DFT results

| compound | space group | case | functional | strain normal to the (0001) plane [%] |
|---|---|---|---|---|
| Al₂YInN₄ | P3m1, trigonal | +1.5% isotropic strain within the (0001) plane | DFT-PBEsol | -1.323 |
| VMgBr₆ | R3̄, rhombohedral | +3% isotropic strain within the (0001) plane | DFT (r2SCAN) | -1.716 |
| Mn₅Si₃ | P6₃/mcm, hexagonal | +0.5% isotropic strain within the (0001) plane | DFT (r2SCAN) | -0.287 |
| Hf4Al3 | P6/mmm | +4.5% biaxial strain in the (0001) plane | DFT (r2SCAN) | -2.228 |
| GeSi2 | P-3m1 | +1.2% biaxial strain in the (0001) plane | hybrid DFT (HSE06) | -0.347 |
| Zn₅MgSe₂Te₄ | P3m1, trigonal | +1.2% isotropic strain within the (0001) plane | hybrid DFT (HSE06) | -0.692 |
| D019 GaFe₃ | - | -3% isotropic strain within the (0001) plane | DFT-PBEsol | 1.598 |
| ordered W₀.₅Mo₀.₅O₃ | R3m, rhombohedral | -0.5% isotropic strain within the (0001) plane | hybrid DFT (HSE06) | 0.444 |
| Hf2SnS5Te | P3m1 | +4.5% biaxial strain in the (0001) plane | r²SCAN+D3(BJ) | -2.562 |
| MgCo2BiO6 | R3 | -2% biaxial strain in the (0001) plane | DFT (r2SCAN) | 2.300 |
| silicon diselenide | P3̄m1, trigonal | +2.25% isotropic strain within the (0001) plane | HSE06+D3 | -1.025 |
| In5AsSb4 | R3m | +1.5% biaxial strain in the (0001) plane | DFT (r2SCAN) | -0.870 |
| ZrTi2MoN4 | R3m | -1.5% biaxial strain in the (0001) plane | DFT (r2SCAN) | 1.472 |
| In₂ScYN₄ | R3m, rhombohedral | +3% isotropic strain within the (0001) plane | DFT (r2SCAN) | -1.557 |
| manganese telluride | P6₃/mmc, hexagonal | +2% isotropic strain within the (0001) plane | DFT-PBEsol | -1.702 |
| Pd3Si4 | R-3m | +1.2% biaxial strain in the (0001) plane | DFT (r2SCAN) | -0.972 |